First-principles data

- Co3Ni2 in P4/mmm, +2.25% biaxial strain in the (110) plane, other dimensions held: HSE03 density of states within about 0.2 eV of the Fermi energy 0.492 states/eV per atom, spin polarization ratio near the Fermi energy -54.25 %, highest spin moment of any atom 2.148 Bohr magnetons
- YScTi4Co2 in Pm, monoclinic: DFT (r2SCAN) (remark: doubtful: the average over energy may be far from the value at the Fermi level itself, and can even change the other way) density of states within about 0.2 eV of the Fermi energy 1.213 states/eV per atom
- Ba2AgHg4Sb3 in P-4m2: DFT (PBEsol) (remark: doubtful) density of states within about 0.2 eV of the Fermi energy 0.404 states/eV per atom
- NbMnRuGa in F-43m, cubic: r2SCAN+rVV10 density of states within about 0.2 eV of the Fermi energy 1.024 states/eV per atom, average electron speed at the Fermi level 2.623 10⁵ m/s, spin polarization ratio near the Fermi energy -10.32 %, highest spin moment of any atom 3.544 Bohr magnetons
- Ti2BiAs in R-3m, on the lattice of Zr2BiAs: SCAN+rVV10 density of states within about 0.2 eV of the Fermi energy 0.735 states/eV per atom, average electron speed at the Fermi level 2.482 10⁵ m/s
- Ti2AuAl in I4/mmm, on the lattice of Hf2AuAl: LAK density of states within about 0.2 eV of the Fermi energy 0.652 states/eV per atom, average electron speed at the Fermi level 4.474 10⁵ m/s, spin polarization ratio near the Fermi energy 20.71 %, highest spin moment of any atom 0.767 Bohr magnetons
- Sb2RuTiO6 in C2/m, monoclinic: AM05 density of states within about 0.2 eV of the Fermi energy 0.245 states/eV per atom
- CsCl-type CuTi: DFT (r2SCAN) density of states within about 0.2 eV of the Fermi energy 0.555 states/eV per atom, average electron speed at the Fermi level 3.996 10⁵ m/s, spin polarization ratio near the Fermi energy -11.54 %, G_Hill 47.77 GPa, Young's modulus E in the Hill approximation 128.5 GPa, elastic tensor component C11 171.5 GPa; vs experiment: CuTi (amorphous): Young's modulus = 100 GPa
- NaAg3VTe4 in P-43m, cubic: DFT (r2SCAN) density of states within about 0.2 eV of the Fermi energy 0.343 states/eV per atom, spin polarization ratio near the Fermi energy 93.25 %, highest spin moment of any atom 1.537 Bohr magnetons
- PtPdSi2 in R3m, rhombohedral: LDA (VWN) density of states within about 0.2 eV of the Fermi energy 0.472 states/eV per atom, average electron speed at the Fermi level 4.405 10⁵ m/s
- HgSnAs2 in Cm, monoclinic: hybrid DFT (HSE06) density of states within about 0.2 eV of the Fermi energy 0.118 states/eV per atom
- MoS2 in R-3m, rhombohedral: r2SCAN+D3(BJ) density of states within about 0.2 eV of the Fermi energy 0.412 states/eV per atom, average electron speed at the Fermi level 4.112 10⁵ m/s
- TaPtCoZn in F-43m: MN12-SX (remark: not the ground state) density of states within about 0.2 eV of the Fermi energy 0.056 states/eV per atom, spin polarization ratio near the Fermi energy 97.56 %, highest spin moment of any atom 1.900 Bohr magnetons
- Hg5Al2 in I4/mmm, tetragonal, pressure: 2.5 GPa: PBEsol+SOC density of states within about 0.2 eV of the Fermi energy 0.379 states/eV per atom
- LaFeO3 in R-3c, rhombohedral: SOGGA density of states within about 0.2 eV of the Fermi energy 0.541 states/eV per atom, spin polarization ratio near the Fermi energy -64.08 %, highest spin moment of any atom 2.543 Bohr magnetons; vs experiment: LaFeO3 (Pnma): ordered moment = 4.6 μB (for Fe)
- Co5In2Ni in R3m, +1% biaxial strain in the (10-10) plane: hybrid DFT (HSE06) density of states within about 0.2 eV of the Fermi energy 0.244 states/eV per atom, spin polarization ratio near the Fermi energy -19.88 %, highest spin moment of any atom 2.343 Bohr magnetons